Compound  Symmetry  Case  Method  Remark  Result
amorphous In-Ga-Zn oxide (In:Ga:Zn = 1:1:2)  -  Ga atom (bonded to 4 O; 3.92 Å from the defect) at an O vacancy with one H 3.7 Å away (charge -1; as H on metal; the missing O was bonded to 2 Ga and 1 Zn; the metals nearest to the vacant site are Zn at 1.4 Å, In at 1.9 Å, Zn at 2.3 Å, Ga at 3.0 Å and Zn at 3.3 Å)  LAK on r2SCAN geometries  such values missed their lab check; a learned potential made the glass; metals trap two of the electrons, and in HSE06 such forms are almost never as stable as charge +1  C_Q(⁷¹Ga) 16.0 MHz
reaction Cu(P(CH3)3)(acac)* → Cu(CH3C(O)CHC(CH2)O)(P(CH3)3)* + H* on Al-terminated θ-CuAl2(001) precovered with 1.6 acac per nm²  -  1.83 nm² cell, acac: acetylacetonate  rev-vdW-DF2  this method missed its lab check on clean surfaces' barriers; the surface itself rearranges; any barrier to entering the layer is left out  transition-state level on the energy profile, with the gas-phase reactant as zero -2.04 eV
hydroxylated (001) surface of monoclinic ZrO2 with 7.5 bridging OH groups per nm²  -  Zr atom (in C6H18N3Zr; bonded to 3 N, and to 3 O of the surface) of the adsorbed product of the step O-H* + Zr(NMe2)4 → O-Zr(NMe2)3* + HNMe2, θ = 0.93 nm⁻²  PBEsol ΔSCF on r2SCAN+rVV10 geometries  its lab check passed, but had no case like this; the product may have lower forms; less sure for a transition metal in a compound  Zr 3d5/2 BE shift from the substrate signal -0.94 eV
cubic Al8SbAs7  F-43m  magnesium interstitial defect, ordered phase of the alloy  r2SCAN with HSE06 band edges  a lower state may be missing; the guest may have taken a host atom's site  E(2+/0) - E_VBM 1.42 eV; E_CBM - E(2+/0) 0.23 eV